Calculated properties

- BiCu3S3 (P2_12_12_1): Boltzmann equation in r2SCAN r2SCAN BTE mode-averaged phonon linewidth normalized by frequency at 300 K 16.56 %
- ordered Hg0.75Cd0.25Se (Pmn2_1): Boltzmann equation in r2SCAN+rVV10 r2SCAN BTE mode-averaged phonon linewidth normalized by frequency at 300 K 13.41 %
- Ba2SrB18 (P4/mmm): Boltzmann equation in r2SCAN r2SCAN BTE mode-averaged phonon linewidth normalized by frequency at 300 K 0.40 %
- CaC2-type BaO2: Boltzmann equation in r2SCAN r2SCAN BTE mode-averaged phonon linewidth normalized by frequency at 300 K 14.62 %
- Hg3SeF4 (Cc): Boltzmann equation in r2SCAN+rVV10 r2SCAN BTE mode-averaged phonon linewidth normalized by frequency at 300 K 11.80 %
- rhombohedral FeF3 (R-3c), temperature: 300, grain: 20: Boltzmann equation in r2SCAN r2SCAN BTE mode-averaged phonon linewidth normalized by frequency at 300 K 2.98 %, off-diagonal share of the lattice thermal conductivity at 300 K from r2SCAN Boltzmann transport 8.61 %
- Cd2AsI (Pna2_1): Boltzmann equation in r2SCAN r2SCAN BTE mode-averaged phonon linewidth normalized by frequency at 300 K 9.34 %
- Gd3CuO6 (P-1), temperature: 300: Boltzmann equation in r2SCAN r2SCAN BTE mode-averaged phonon linewidth normalized by frequency at 300 K 2.71 %, off-diagonal share of the lattice thermal conductivity at 300 K from r2SCAN Boltzmann transport 13.96 %
- SiSe (Cmc2_1): Boltzmann equation in r2SCAN+rVV10 r2SCAN BTE mode-averaged phonon linewidth normalized by frequency at 300 K 1.32 %
- Tl3GeTe3 (P-1): Boltzmann equation in r2SCAN+rVV10 r2SCAN BTE mode-averaged phonon linewidth normalized by frequency at 300 K 11.27 %
- BaAg2GeS4 (P3121): Boltzmann equation in r2SCAN r2SCAN BTE mode-averaged phonon linewidth normalized by frequency at 300 K 8.64 %
- Rb4CdCl6 (R-3c): Boltzmann equation in r2SCAN r2SCAN BTE mode-averaged phonon linewidth normalized by frequency at 300 K 7.94 %
- CaGeN (C2/m), temperature: 300: Boltzmann equation in r2SCAN r2SCAN BTE mode-averaged phonon linewidth normalized by frequency at 300 K 4.19 %, off-diagonal share of the lattice thermal conductivity at 300 K from r2SCAN Boltzmann transport 5.55 %
- LaCuS2 (P2_1/c): Boltzmann equation in r2SCAN r2SCAN BTE mode-averaged phonon linewidth normalized by frequency at 300 K 8.91 %
- Sr2Ge3O8 (C2/m): Boltzmann equation in r2SCAN r2SCAN BTE mode-averaged phonon linewidth normalized by frequency at 300 K 16.69 %
- Sc3Al5O12 (Ia-3d): Boltzmann equation in r2SCAN r2SCAN BTE mode-averaged phonon linewidth normalized by frequency at 300 K 2.57 %